Relaxed structures from a DFT study of the etch step (*N)SiF3 + HF(g) + HF(g) → *NH + HF(g) + SiF4(g) (HF breaking the last Si-N back bond, with a second HF as the proton's relay; once the site has reacted with 2 HF; the site also has a dative bond) on β-Si3N4(0001) with 6.0 NH2 and 6.0 NH per nm²

They can include metastable forms and reference structures, such as a clean host or a free molecule. Learned potentials proposed many of the starting structures, and made any amorphous part.

A slab (F5H47N68Si45), relaxed in r2SCAN+rVV10 with the first 60 atoms held:
165
Lattice="13.1581 0 0 -6.5791 11.3953 0 0 0 25" pbc="T T F"
H 10.91 0.98 6
H 6.86 1.36 6
H 1.97 1.46 6
H 4.33 4.77 6
H 0.28 5.16 6
H 8.55 5.26 6
H -2.25 8.57 6
H 6.86 8.96 6
H 1.97 9.06 6
H 4.55 1.87 6.36
H -0.66 2.73 6.36
H 9.27 3 6.36
H -2.03 5.66 6.36
H 5.92 6.52 6.36
H 2.69 6.8 6.36
H 4.55 9.46 6.36
H -0.66 10.32 6.36
H -3.89 10.6 6.36
N 8.77 0 7.2
Si 10.49 0.21 7.2
Si 7.73 1.38 7.2
Si 1.52 2.21 7.2
N -0.2 2.39 7.2
N 4.61 2.43 7.2
N 8.75 2.78 7.2
N 2.19 3.8 7.2
Si 3.91 4.01 7.2
Si 1.15 5.18 7.2
Si 8.1 6.01 7.2
N -1.97 6.22 7.2
N 6.38 6.19 7.2
N 2.17 6.58 7.2
N 8.768 7.6 7.2
Si -2.67 7.81 7.2
Si 7.73 8.98 7.2
Si 1.52 9.8 7.2
N -0.2 9.99 7.2
N 4.61 10.02 7.2
N -4.41 10.38 7.2
N 4.39 0 8.65
N 10.98 1.02 8.65
N 1.97 1.37 8.65
N 6.78 1.41 8.65
Si 5.06 1.59 8.65
Si -1.15 2.42 8.65
Si 9.25 3.59 8.65
N -2.19 3.8 8.65
N 4.41 4.82 8.65
N 0.2 5.2 8.65
N 8.55 5.17 8.65
Si -1.52 5.39 8.65
Si 5.43 6.22 8.65
Si 2.67 7.38 8.65
N 4.39 7.6 8.65
N -2.17 8.62 8.65
N 1.97 8.97 8.65
N 6.78 9 8.65
Si 5.06 9.19 8.65
Si -1.15 10.02 8.65
Si -3.91 11.18 8.65
N 8.773 0.004 10.126
Si 10.494 0.205 10.113
Si 7.738 1.394 10.105
Si 1.5 2.206 10.095
N -0.222 2.407 10.102
N 4.631 2.418 10.102
N 8.757 2.798 10.1
Si 3.921 3.995 10.114
Si 1.163 5.182 10.1
Si 8.091 6.003 10.108
N -1.934 6.222 10.098
N 6.362 6.177 10.088
N 2.173 6.589 10.097
N -4.377 7.589 10.121
Si -2.659 7.803 10.105
Si 7.744 8.975 10.099
Si 1.508 9.812 10.101
N -0.216 9.989 10.097
N 4.62 10.015 10.091
N -4.383 10.366 10.089
N 2.198 3.798 10.178
N 1.997 1.328 11.454
Si 5.417 6.222 11.54
Si 2.674 7.42 11.541
N 6.807 9.003 11.547
Si 5.093 9.187 11.544
N 10.992 0.999 11.573
N 6.799 1.419 11.563
Si 5.08 1.573 11.555
Si -1.178 2.416 11.559
Si 9.244 3.615 11.559
N -2.194 3.81 11.623
N 4.395 4.807 11.582
N 0.235 5.188 11.584
N 8.541 5.189 11.565
Si -1.508 5.382 11.552
N 4.385 7.603 11.625
N -2.156 8.594 11.562
N 1.948 8.975 11.555
Si -1.146 9.995 11.569
Si -3.895 11.167 11.552
N -2.174 11.38 11.669
H 2.206 1.94 12.232
N 4.534 2.449 12.93
N 8.752 2.742 12.936
N -2.01 6.251 12.937
N 6.432 6.26 12.89
N 2.205 6.516 12.929
N 4.594 10.046 12.918
N -4.432 10.339 12.939
Si 7.738 1.375 13.025
N -0.228 2.487 13.003
Si 1.201 5.152 12.998
Si 8.109 6.024 13.039
Si -2.684 7.834 13.028
Si 7.723 8.964 13.028
Si 1.559 9.815 13.027
N -0.141 9.993 12.954
Si 10.488 0.204 13.058
Si 4.023 4.067 13.096
N 8.774 0.01 13.15
H 0.229 1.593 13.159
N -4.374 7.606 13.167
N 2.286 3.916 13.554
H -2.339 5.592 13.646
H 2.979 6.489 13.593
H 6.077 6.9 13.598
H 4.273 9.418 13.65
H -0.494 10.656 13.642
H 4.484 1.841 13.74
H 9.353 2.903 13.738
H -3.792 10.435 13.719
H -0.878 2.661 13.77
H -0.418 6.329 14.2
N 4.602 4.948 14.449
N 0.123 5.488 14.441
N -2.216 8.678 14.449
N 6.733 8.861 14.434
N 2.146 9.009 14.429
F 1.884 1.299 14.483
N 6.753 1.331 14.452
H 5.585 5.175 14.488
N 8.424 5.273 14.535
N 10.97 0.808 14.574
H -1.262 8.952 14.615
H 6.276 2.193 14.685
H 8.256 4.296 14.716
H -0.641 4.78 14.703
H 1.865 8.072 14.656
H 6.128 9.63 14.676
Si 1.978 2.839 14.809
H 11.934 0.846 14.862
F -1.924 4.09 14.948
H 10.393 1.414 15.145
H 9.168 5.601 15.129
H 2.299 9.581 15.246
H 7.297 1.05 15.259
H 4.265 4.636 15.347
H 0.684 5.658 15.272
H -2.731 8.492 15.296
H 7.191 8.479 15.25
H 10.292 3.445 15.605
F 0.732 3.192 15.708
F 3.199 2.862 15.832
F 9.521 2.905 15.982

A slab (F5H47N68Si45), relaxed in r2SCAN+rVV10 with the first 60 atoms held:
165
Lattice="13.1581 0 0 -6.5791 11.3953 0 0 0 25" pbc="T T F"
H 10.91 0.98 6
H 6.86 1.36 6
H 1.97 1.46 6
H 4.33 4.77 6
H 0.28 5.16 6
H 8.55 5.26 6
H -2.25 8.57 6
H 6.86 8.96 6
H 1.97 9.06 6
H 4.55 1.87 6.36
H -0.66 2.73 6.36
H 9.27 3 6.36
H -2.03 5.66 6.36
H 5.92 6.52 6.36
H 2.69 6.8 6.36
H 4.55 9.46 6.36
H -0.66 10.32 6.36
H -3.89 10.6 6.36
N 8.77 0 7.2
Si 10.49 0.21 7.2
Si 7.73 1.38 7.2
Si 1.52 2.21 7.2
N -0.2 2.39 7.2
N 4.61 2.43 7.2
N 8.75 2.78 7.2
N 2.19 3.8 7.2
Si 3.91 4.01 7.2
Si 1.15 5.18 7.2
Si 8.1 6.01 7.2
N -1.97 6.22 7.2
N 6.38 6.19 7.2
N 2.17 6.58 7.2
N 8.768 7.6 7.2
Si -2.67 7.81 7.2
Si 7.73 8.98 7.2
Si 1.52 9.8 7.2
N -0.2 9.99 7.2
N 4.61 10.02 7.2
N -4.41 10.38 7.2
N 4.39 0 8.65
N 10.98 1.02 8.65
N 1.97 1.37 8.65
N 6.78 1.41 8.65
Si 5.06 1.59 8.65
Si -1.15 2.42 8.65
Si 9.25 3.59 8.65
N -2.19 3.8 8.65
N 4.41 4.82 8.65
N 0.2 5.2 8.65
N 8.55 5.17 8.65
Si -1.52 5.39 8.65
Si 5.43 6.22 8.65
Si 2.67 7.38 8.65
N 4.39 7.6 8.65
N -2.17 8.62 8.65
N 1.97 8.97 8.65
N 6.78 9 8.65
Si 5.06 9.19 8.65
Si -1.15 10.02 8.65
Si -3.91 11.18 8.65
N 8.776 0.005 10.121
Si 10.496 0.203 10.111
Si 7.743 1.393 10.102
Si 1.503 2.205 10.098
N -0.218 2.401 10.093
N 4.636 2.419 10.097
N 8.757 2.799 10.098
Si 3.922 3.995 10.115
Si 1.161 5.182 10.1
Si 8.086 6.006 10.108
N -1.938 6.222 10.097
N 6.356 6.184 10.094
N 2.171 6.589 10.098
N -4.381 7.592 10.123
Si -2.662 7.803 10.107
Si 7.74 8.98 10.104
Si 1.511 9.814 10.098
N -0.213 9.987 10.095
N 4.619 10.011 10.096
N -4.386 10.371 10.096
N 2.198 3.798 10.183
N 2.011 1.336 11.465
Si 5.093 1.565 11.541
Si -1.172 2.416 11.548
Si -1.51 5.377 11.548
Si 5.407 6.223 11.548
Si 2.655 7.419 11.546
N 10.996 1.001 11.565
N 6.813 1.423 11.562
Si 9.241 3.618 11.555
N -2.199 3.807 11.617
N 4.389 4.808 11.584
N 0.232 5.191 11.575
N 8.532 5.189 11.564
N 4.37 7.603 11.645
N -2.154 8.592 11.565
N 1.954 8.986 11.553
N 6.803 9.016 11.558
Si 5.086 9.188 11.557
Si -1.14 9.99 11.567
Si -3.89 11.169 11.56
N -2.168 11.375 11.661
H 2.264 1.958 12.226
N 4.549 2.436 12.901
N -0.187 2.559 12.941
N 8.767 2.743 12.944
N -2.022 6.237 12.943
N 6.42 6.254 12.898
N 2.134 6.526 12.928
N 4.589 10.049 12.938
Si 7.745 1.376 13.03
Si 1.187 5.109 13.001
Si 8.099 6.029 13.037
Si -2.684 7.832 13.033
Si 7.724 8.975 13.04
Si 1.564 9.825 13.023
N -0.134 10 12.951
N -4.428 10.364 12.97
N 8.789 0.017 13.149
Si 10.503 0.22 13.054
H 0.421 1.767 13.109
Si 4.04 4.038 13.094
N -4.379 7.61 13.162
N 2.326 3.937 13.603
H -2.458 5.59 13.602
H 6.062 6.862 13.632
H -0.489 10.666 13.636
H 4.385 1.827 13.693
H 9.422 2.907 13.704
H 2.834 6.622 13.655
H 4.25 9.418 13.659
H -3.728 10.367 13.709
H -0.773 2.706 13.757
H -0.597 6.102 14.141
N 6.758 1.311 14.445
N 0.064 5.35 14.425
N -2.216 8.694 14.446
N 6.734 8.857 14.448
N 2.137 9.007 14.436
N 4.715 4.645 14.546
N 8.456 5.252 14.504
H -1.24 8.934 14.542
N 11.042 0.844 14.554
H 8.313 4.268 14.649
H 5.711 4.825 14.57
H 12.029 0.733 14.746
H 6.185 2.105 14.692
H -0.611 4.562 14.663
H 1.671 8.164 14.731
H 6.127 9.628 14.681
H 10.766 1.75 14.916
F -1.95 3.792 14.986
H 4.239 5.344 15.097
Si 2.186 3.287 15.157
H 9.073 5.654 15.196
H 2.304 9.618 15.224
H 7.243 0.968 15.263
H 0.54 5.62 15.284
H -2.564 8.273 15.299
H 7.232 8.531 15.265
F 3.219 2.139 15.471
F 0.784 2.646 15.486
H -2.215 4.867 15.725
F -2.333 5.779 16.152
F 2.321 4.412 16.272

A slab (F5H47N68Si45), relaxed in r2SCAN+rVV10 with the first 60 atoms held:
165
Lattice="13.1581 0 0 -6.5791 11.3953 0 0 0 25" pbc="T T F"
H 10.91 0.98 6
H 6.86 1.36 6
H 1.97 1.46 6
H 4.33 4.77 6
H 0.28 5.16 6
H 8.55 5.26 6
H -2.25 8.57 6
H 6.86 8.96 6
H 1.97 9.06 6
H 4.55 1.87 6.36
H -0.66 2.73 6.36
H 9.27 3 6.36
H -2.03 5.66 6.36
H 5.92 6.52 6.36
H 2.69 6.8 6.36
H 4.55 9.46 6.36
H -0.66 10.32 6.36
H -3.89 10.6 6.36
N 8.77 0 7.2
Si 10.49 0.21 7.2
Si 7.73 1.38 7.2
Si 1.52 2.21 7.2
N -0.2 2.39 7.2
N 4.61 2.43 7.2
N 8.75 2.78 7.2
N 2.19 3.8 7.2
Si 3.91 4.01 7.2
Si 1.15 5.18 7.2
Si 8.1 6.01 7.2
N -1.97 6.22 7.2
N 6.38 6.19 7.2
N 2.17 6.58 7.2
N 8.768 7.6 7.2
Si -2.67 7.81 7.2
Si 7.73 8.98 7.2
Si 1.52 9.8 7.2
N -0.2 9.99 7.2
N 4.61 10.02 7.2
N -4.41 10.38 7.2
N 4.39 0 8.65
N 10.98 1.02 8.65
N 1.97 1.37 8.65
N 6.78 1.41 8.65
Si 5.06 1.59 8.65
Si -1.15 2.42 8.65
Si 9.25 3.59 8.65
N -2.19 3.8 8.65
N 4.41 4.82 8.65
N 0.2 5.2 8.65
N 8.55 5.17 8.65
Si -1.52 5.39 8.65
Si 5.43 6.22 8.65
Si 2.67 7.38 8.65
N 4.39 7.6 8.65
N -2.17 8.62 8.65
N 1.97 8.97 8.65
N 6.78 9 8.65
Si 5.06 9.19 8.65
Si -1.15 10.02 8.65
Si -3.91 11.18 8.65
N 8.77 0.01 10.108
Si 10.488 0.2 10.102
Si 7.742 1.397 10.1
Si 1.504 2.212 10.093
N -0.22 2.403 10.097
N 4.634 2.417 10.1
N 8.76 2.802 10.1
Si 3.924 3.993 10.106
Si 1.162 5.188 10.096
Si 8.087 6.002 10.106
N -1.949 6.21 10.103
N 6.357 6.176 10.101
N 2.174 6.594 10.104
N 8.775 7.587 10.119
Si -2.664 7.796 10.105
Si 7.739 8.975 10.106
Si 1.511 9.817 10.1
N -0.214 9.982 10.093
N 4.621 10.012 10.1
N -4.39 10.369 10.09
N 2.202 3.804 10.17
N 2.017 1.342 11.453
Si 5.085 1.547 11.54
Si -1.174 2.404 11.549
Si -3.891 11.173 11.547
N 10.971 1.006 11.554
N 6.8 1.425 11.554
Si 9.24 3.605 11.567
N 4.409 4.792 11.59
N 0.225 5.183 11.556
N 8.53 5.18 11.566
Si -1.506 5.387 11.57
Si 5.415 6.224 11.559
Si 2.654 7.439 11.555
N 4.379 7.597 11.633
N -2.167 8.588 11.559
N 1.973 9.01 11.551
N 6.811 9.002 11.565
Si 5.092 9.182 11.558
Si -1.144 9.977 11.563
N -2.171 11.363 11.647
N -2.195 3.802 11.668
H 2.188 1.952 12.245
N 4.534 2.389 12.93
N 8.735 2.734 12.95
N 6.417 6.239 12.942
N 2.107 6.598 12.942
N -0.147 9.975 12.943
N 4.595 10.059 12.932
Si 10.48 0.212 13.024
Si 7.724 1.351 13.022
N -0.197 2.431 12.955
Si 3.947 3.964 13.019
Si 1.18 5.186 12.977
Si 8.121 6.032 13.024
N -1.981 6.255 12.965
Si -2.67 7.832 13.04
Si 1.548 9.81 13.05
N -4.436 10.391 12.959
N 8.783 0.008 13.131
H 0.413 1.63 13.069
Si 7.741 8.995 13.051
N -4.379 7.612 13.153
N 2.298 3.961 13.475
H 4.171 1.767 13.643
H 9.475 2.713 13.648
H 6.034 6.871 13.646
H -2.432 5.647 13.65
H 2.748 6.751 13.724
H -3.743 10.414 13.705
H -0.521 10.601 13.652
H -0.789 2.496 13.772
H 4.668 9.491 13.769
N 6.748 1.24 14.433
H 5.757 4.788 14.371
N 8.66 5.201 14.438
N -2.264 8.733 14.446
N 10.897 1.045 14.491
H 8.375 4.236 14.539
H -0.62 4.549 14.452
N 4.747 4.688 14.497
N 0.311 4.941 14.529
N 6.815 9 14.48
N 1.865 9.051 14.551
H 6.076 1.942 14.689
H 4.41 5.681 14.731
H 1.342 8.197 14.683
H -1.299 8.909 14.676
H 6.445 9.861 14.847
H 11.837 0.992 14.858
H 2.811 8.858 14.858
F 4.164 7.132 15.004
Si 1.763 3.63 15.098
H 0.239 5.765 15.117
H 7.169 0.801 15.239
H 10.247 0.837 15.238
H 6.931 8.303 15.203
H 4.546 4.101 15.307
H 8.476 5.714 15.292
H -2.814 8.523 15.266
F 2.998 2.581 15.441
F 0.622 2.622 15.601
H 5.288 7 15.76
F 2.193 4.694 16.22
F 6.168 6.758 16.181

A slab (F3H45N68Si45), relaxed in r2SCAN+rVV10 with the first 60 atoms held:
161
Lattice="13.1581 0 0 -6.5791 11.3953 0 0 0 25" pbc="T T F"
H 10.91 0.98 6
H 6.86 1.36 6
H 1.97 1.46 6
H 4.33 4.77 6
H 0.28 5.16 6
H 8.55 5.26 6
H -2.25 8.57 6
H 6.86 8.96 6
H 1.97 9.06 6
H 4.55 1.87 6.36
H -0.66 2.73 6.36
H 9.27 3 6.36
H -2.03 5.66 6.36
H 5.92 6.52 6.36
H 2.69 6.8 6.36
H 4.55 9.46 6.36
H -0.66 10.32 6.36
H -3.89 10.6 6.36
N 8.77 0 7.2
Si 10.49 0.21 7.2
Si 7.73 1.38 7.2
Si 1.52 2.21 7.2
N -0.2 2.39 7.2
N 4.61 2.43 7.2
N 8.75 2.78 7.2
N 2.19 3.8 7.2
Si 3.91 4.01 7.2
Si 1.15 5.18 7.2
Si 8.1 6.01 7.2
N -1.97 6.22 7.2
N 6.38 6.19 7.2
N 2.17 6.58 7.2
N 8.768 7.6 7.2
Si -2.67 7.81 7.2
Si 7.73 8.98 7.2
Si 1.52 9.8 7.2
N -0.2 9.99 7.2
N 4.61 10.02 7.2
N -4.41 10.38 7.2
N 4.39 0 8.65
N 10.98 1.02 8.65
N 1.97 1.37 8.65
N 6.78 1.41 8.65
Si 5.06 1.59 8.65
Si -1.15 2.42 8.65
Si 9.25 3.59 8.65
N -2.19 3.8 8.65
N 4.41 4.82 8.65
N 0.2 5.2 8.65
N 8.55 5.17 8.65
Si -1.52 5.39 8.65
Si 5.43 6.22 8.65
Si 2.67 7.38 8.65
N 4.39 7.6 8.65
N -2.17 8.62 8.65
N 1.97 8.97 8.65
N 6.78 9 8.65
Si 5.06 9.19 8.65
Si -1.15 10.02 8.65
Si -3.91 11.18 8.65
N 8.769 0.005 10.124
Si 10.488 0.198 10.102
Si 7.737 1.395 10.103
Si 1.509 2.213 10.095
N -0.217 2.399 10.094
N 4.635 2.417 10.098
N 8.76 2.798 10.098
Si 3.928 3.997 10.12
Si 1.165 5.185 10.093
Si 8.085 6.006 10.102
N -1.95 6.214 10.1
N 6.357 6.182 10.099
N 2.176 6.594 10.102
N -4.383 7.593 10.128
Si -2.663 7.799 10.105
Si 7.739 8.981 10.104
Si 1.508 9.812 10.099
N -0.214 9.986 10.094
N 4.619 10.01 10.098
N -4.39 10.373 10.095
N 2.203 3.804 10.165
N 2.017 1.347 11.462
Si -1.17 2.406 11.544
N 0.224 5.189 11.549
N 10.974 1.005 11.554
N 6.797 1.423 11.558
Si 5.075 1.57 11.554
Si 9.247 3.607 11.558
N 4.406 4.796 11.593
N 8.551 5.185 11.554
Si -1.502 5.387 11.562
Si 5.417 6.208 11.565
Si 2.661 7.419 11.559
N -2.156 8.594 11.558
N 1.962 8.991 11.555
N 6.805 9.018 11.562
Si 5.086 9.185 11.561
Si -1.146 9.993 11.561
Si -3.892 11.179 11.554
N -2.191 3.802 11.661
N 4.381 7.597 11.659
N -2.173 11.374 11.656
H 2.248 1.976 12.227
N -0.195 2.433 12.944
N 4.528 2.419 12.927
N 8.746 2.734 12.941
N 6.458 6.258 12.911
N -0.143 9.997 12.944
N 4.583 10.06 12.94
Si 10.476 0.224 13.022
Si 7.717 1.369 13.024
H 0.451 1.66 13.041
Si 1.177 5.147 12.971
Si 8.143 6.036 13.009
N -1.979 6.255 12.956
N 2.124 6.567 12.955
Si -2.651 7.836 13.035
Si 7.737 8.982 13.033
Si 1.55 9.812 13.026
N -4.43 10.376 12.965
Si 3.981 4.025 13.1
N 8.772 0.012 13.177
N -4.357 7.621 13.179
N 2.281 3.925 13.466
H 9.48 2.733 13.644
H -2.429 5.642 13.636
H 2.9 6.497 13.613
H 6.101 6.901 13.616
H 4.195 9.43 13.64
H -0.503 10.653 13.635
H 4.186 1.807 13.659
H -3.727 10.396 13.7
H -0.776 2.483 13.768
N 6.723 1.298 14.431
H -0.653 4.544 14.419
N 4.591 4.906 14.442
N 8.693 5.197 14.421
N -2.219 8.732 14.442
N 6.737 8.873 14.438
N 2.136 9.009 14.437
N 10.906 1.07 14.481
N 0.28 4.927 14.505
H 5.581 5.089 14.49
H 6.062 2.039 14.611
H 8.341 4.261 14.568
H 1.845 8.064 14.627
H -1.242 8.906 14.622
H 6.097 9.635 14.605
H 11.846 0.999 14.846
Si 1.729 3.568 15.073
H 0.209 5.757 15.084
H 10.254 0.893 15.233
H 7.186 1.005 15.28
H 8.636 5.742 15.271
H -2.709 8.465 15.284
H 7.244 8.646 15.283
H 2.16 9.569 15.277
F 2.9 2.472 15.426
H 4.202 4.695 15.35
F 0.537 2.612 15.582
F 2.136 4.611 16.234

A slab (F5H47N68Si45), relaxed in r2SCAN+rVV10 with the first 60 atoms held:
165
Lattice="13.1581 0 0 -6.5791 11.3953 0 0 0 25" pbc="T T F"
H 10.91 0.98 6
H 6.86 1.36 6
H 1.97 1.46 6
H 4.33 4.77 6
H 0.28 5.16 6
H 8.55 5.26 6
H -2.25 8.57 6
H 6.86 8.96 6
H 1.97 9.06 6
H 4.55 1.87 6.36
H -0.66 2.73 6.36
H 9.27 3 6.36
H -2.03 5.66 6.36
H 5.92 6.52 6.36
H 2.69 6.8 6.36
H 4.55 9.46 6.36
H -0.66 10.32 6.36
H -3.89 10.6 6.36
N 8.77 0 7.2
Si 10.49 0.21 7.2
Si 7.73 1.38 7.2
Si 1.52 2.21 7.2
N -0.2 2.39 7.2
N 4.61 2.43 7.2
N 8.75 2.78 7.2
N 2.19 3.8 7.2
Si 3.91 4.01 7.2
Si 1.15 5.18 7.2
Si 8.1 6.01 7.2
N -1.97 6.22 7.2
N 6.38 6.19 7.2
N 2.17 6.58 7.2
N 8.768 7.6 7.2
Si -2.67 7.81 7.2
Si 7.73 8.98 7.2
Si 1.52 9.8 7.2
N -0.2 9.99 7.2
N 4.61 10.02 7.2
N -4.41 10.38 7.2
N 4.39 0 8.65
N 10.98 1.02 8.65
N 1.97 1.37 8.65
N 6.78 1.41 8.65
Si 5.06 1.59 8.65
Si -1.15 2.42 8.65
Si 9.25 3.59 8.65
N -2.19 3.8 8.65
N 4.41 4.82 8.65
N 0.2 5.2 8.65
N 8.55 5.17 8.65
Si -1.52 5.39 8.65
Si 5.43 6.22 8.65
Si 2.67 7.38 8.65
N 4.39 7.6 8.65
N -2.17 8.62 8.65
N 1.97 8.97 8.65
N 6.78 9 8.65
Si 5.06 9.19 8.65
Si -1.15 10.02 8.65
Si -3.91 11.18 8.65
N 8.769 0.001 10.118
Si 10.483 0.197 10.086
Si 7.736 1.394 10.101
Si 1.507 2.211 10.095
N -0.22 2.395 10.096
N 4.626 2.422 10.09
N 8.762 2.795 10.102
Si 3.918 4.002 10.115
Si 1.158 5.188 10.123
Si 8.087 6.003 10.107
N -1.934 6.217 10.102
N 6.359 6.18 10.095
N 2.176 6.592 10.1
N -4.383 7.591 10.125
Si -2.661 7.798 10.106
Si 7.741 8.98 10.103
Si 1.503 9.808 10.101
N -0.218 9.984 10.096
N 4.62 10.016 10.095
N -4.394 10.375 10.094
N 2.195 3.801 10.177
N 10.974 1.008 11.541
N 2.017 1.348 11.468
N 6.789 1.406 11.543
Si 5.076 1.574 11.537
Si -1.184 2.419 11.541
Si 2.68 7.423 11.544
Si 9.239 3.609 11.567
N -2.194 3.81 11.647
N 4.387 4.814 11.582
N 0.244 5.2 11.616
N 8.543 5.187 11.561
Si -1.495 5.39 11.568
Si 5.419 6.216 11.556
N 4.396 7.611 11.636
N -2.168 8.6 11.557
N 1.955 8.982 11.556
N 6.805 9.032 11.561
Si 5.091 9.194 11.555
Si -1.154 9.996 11.563
Si -3.895 11.172 11.556
N -2.179 11.381 11.656
H 2.404 1.977 12.166
N 4.506 2.452 12.884
N 8.725 2.724 12.927
N 6.444 6.245 12.908
N -2.048 6.251 12.934
N 2.219 6.556 12.937
N 4.56 10.057 12.941
Si 10.414 0.199 12.95
Si 7.688 1.371 13.027
H 0.597 1.864 12.952
N -0.288 2.352 12.99
Si 8.127 6.027 13.027
Si -2.682 7.843 13.029
Si 7.726 8.984 13.038
Si 1.527 9.795 13.032
N -0.162 9.982 12.95
N -4.432 10.373 12.969
N 8.742 0.003 13.138
Si 3.985 4.059 13.092
Si 1.164 5.236 13.1
N -4.381 7.622 13.174
H -0.255 3.188 13.558
N 2.269 3.934 13.584
H -2.528 5.619 13.578
H 2.962 6.581 13.63
H 6.084 6.878 13.62
H 4.127 9.42 13.612
H -0.512 10.649 13.64
H 4.37 1.843 13.681
H -3.725 10.388 13.701
H 9.193 2.931 13.806
H 11.926 1.486 14.159
H -0.726 5.826 14.324
N 6.681 1.266 14.413
N 0.1 5.251 14.446
N -2.237 8.72 14.44
N 6.716 8.864 14.432
N 11.039 1 14.453
N 4.625 4.862 14.457
H 5.613 5.038 14.539
N 8.676 5.247 14.454
N 2.129 9.044 14.461
H -1.264 8.912 14.62
H 6.061 9.609 14.605
H 6.154 2.086 14.677
H 1.788 8.128 14.711
H 8.457 4.317 14.782
H 10.386 1.709 14.918
Si 2.089 3.245 15.117
H 11.225 0.302 15.169
H 7.188 0.916 15.224
H 8.878 5.851 15.236
H 4.141 4.931 15.336
H -2.727 8.464 15.285
H 7.199 8.603 15.28
H 2.12 9.672 15.26
F 3.219 2.172 15.404
H 0.499 5.399 15.363
F 0.76 2.474 15.463
F 9.364 2.517 15.666
H 8.984 1.349 16.158
F 2.241 4.316 16.283
F 8.747 0.387 16.4

A slab (F3H45N68Si45), relaxed in r2SCAN+rVV10 with the first 60 atoms held:
161
Lattice="13.1581 0 0 -6.5791 11.3953 0 0 0 25" pbc="T T F"
H 10.91 0.98 6
H 6.86 1.36 6
H 1.97 1.46 6
H 4.33 4.77 6
H 0.28 5.16 6
H 8.55 5.26 6
H -2.25 8.57 6
H 6.86 8.96 6
H 1.97 9.06 6
H 4.55 1.87 6.36
H -0.66 2.73 6.36
H 9.27 3 6.36
H -2.03 5.66 6.36
H 5.92 6.52 6.36
H 2.69 6.8 6.36
H 4.55 9.46 6.36
H -0.66 10.32 6.36
H -3.89 10.6 6.36
N 8.77 0 7.2
Si 10.49 0.21 7.2
Si 7.73 1.38 7.2
Si 1.52 2.21 7.2
N -0.2 2.39 7.2
N 4.61 2.43 7.2
N 8.75 2.78 7.2
N 2.19 3.8 7.2
Si 3.91 4.01 7.2
Si 1.15 5.18 7.2
Si 8.1 6.01 7.2
N -1.97 6.22 7.2
N 6.38 6.19 7.2
N 2.17 6.58 7.2
N 8.768 7.6 7.2
Si -2.67 7.81 7.2
Si 7.73 8.98 7.2
Si 1.52 9.8 7.2
N -0.2 9.99 7.2
N 4.61 10.02 7.2
N -4.41 10.38 7.2
N 4.39 0 8.65
N 10.98 1.02 8.65
N 1.97 1.37 8.65
N 6.78 1.41 8.65
Si 5.06 1.59 8.65
Si -1.15 2.42 8.65
Si 9.25 3.59 8.65
N -2.19 3.8 8.65
N 4.41 4.82 8.65
N 0.2 5.2 8.65
N 8.55 5.17 8.65
Si -1.52 5.39 8.65
Si 5.43 6.22 8.65
Si 2.67 7.38 8.65
N 4.39 7.6 8.65
N -2.17 8.62 8.65
N 1.97 8.97 8.65
N 6.78 9 8.65
Si 5.06 9.19 8.65
Si -1.15 10.02 8.65
Si -3.91 11.18 8.65
N 8.769 0.005 10.125
Si 10.489 0.202 10.101
Si 7.738 1.397 10.102
Si 1.5 2.211 10.096
N -0.224 2.4 10.092
N 4.632 2.422 10.091
N 8.76 2.799 10.098
Si 3.917 4 10.117
Si 1.156 5.187 10.122
Si 8.085 6.003 10.103
N -1.937 6.215 10.103
N 6.358 6.182 10.097
N 2.177 6.591 10.096
N -4.382 7.589 10.131
Si -2.66 7.796 10.105
Si 7.742 8.98 10.103
Si 1.508 9.812 10.098
N -0.214 9.984 10.094
N 4.62 10.015 10.094
N -4.383 10.367 10.093
N 2.195 3.802 10.179
N 2.006 1.333 11.453
Si 5.075 1.572 11.537
Si 2.679 7.419 11.538
N 10.98 1.004 11.552
N 6.796 1.42 11.555
Si -1.171 2.409 11.551
Si 9.248 3.608 11.56
N -2.189 3.805 11.65
N 4.396 4.806 11.588
N 0.24 5.208 11.609
N 8.534 5.181 11.559
Si -1.494 5.384 11.568
Si 5.416 6.217 11.557
N 4.395 7.612 11.64
N -2.163 8.598 11.559
N 1.963 8.985 11.551
N 6.807 9.033 11.561
Si 5.088 9.2 11.556
Si -1.148 9.993 11.56
Si -3.89 11.176 11.552
N -2.172 11.376 11.655
H 2.18 1.948 12.24
N -0.193 2.436 12.928
N 4.519 2.439 12.893
N 8.75 2.731 12.94
N -2.054 6.247 12.934
N 6.438 6.264 12.919
N 2.208 6.534 12.916
N -0.145 9.996 12.943
N 4.573 10.066 12.936
Si 10.474 0.238 13.024
Si 7.718 1.369 13.021
Si 8.126 6.039 13.011
Si -2.681 7.839 13.027
Si 7.727 8.998 13.036
Si 1.549 9.808 13.018
N -4.425 10.382 12.972
Si 3.991 4.039 13.095
Si 1.152 5.203 13.096
N 8.768 0.005 13.183
H 0.366 1.635 13.175
N -4.384 7.629 13.185
H 9.504 2.683 13.626
N 2.29 3.945 13.601
H -2.522 5.616 13.588
H 2.919 6.615 13.633
H 6.1 6.936 13.607
H 4.2 9.431 13.639
H -0.501 10.66 13.629
H 4.313 1.822 13.668
H -0.521 2.957 13.725
H -3.709 10.381 13.696
H -0.698 5.877 14.34
N 6.713 1.312 14.427
N 8.672 5.199 14.418
N -2.222 8.721 14.435
N 6.719 8.899 14.44
N 2.106 8.971 14.431
N 10.866 1.114 14.462
H 8.384 4.24 14.544
N 4.693 4.677 14.525
H 5.659 4.968 14.48
N 0.117 5.288 14.466
H 6.118 2.102 14.636
H 1.695 8.066 14.612
H -1.241 8.904 14.585
H 6.097 9.679 14.601
H 11.819 1.321 14.714
Si 2.094 3.245 15.123
H 4.17 5.28 15.141
H 10.341 0.818 15.273
H 7.187 1.002 15.263
H 8.626 5.721 15.281
H -2.678 8.426 15.287
H 7.236 8.683 15.282
H 2.09 9.539 15.268
F 3.168 2.113 15.406
H 0.553 5.473 15.359
F 0.738 2.504 15.465
F 2.249 4.295 16.308
